Compound; Space group; Theory; Density of states within about 0.4 eV of the Fermi level [states/eV per atom]
Sn2Si3GeC4; P3m1; PBE; 0.181
WGeSi; I4mm; PBE; 0.195